DFT results

formula & space group & method & remark & result \\
\hline
Hg2BF7(20-1) surface & C2/m & HSE06, as a correction to r2SCAN+rVV10 & the crystal distorts in a learned potential & ionisation energy by HSE06 10.60 eV; electron affinity by HSE06 at the most stable face 6.61 eV \\
SnTa2Ti & P4/nmm & r2SCAN & - & formation energy -0.04 eV per atom \\
IrRhSb & Pnma & r2SCAN & - & volume 16.4 Å³ per atom \\
CrNiO4 & Cmcm & r2SCAN+rVV10 & - & theoretical band gap 1.56 eV \\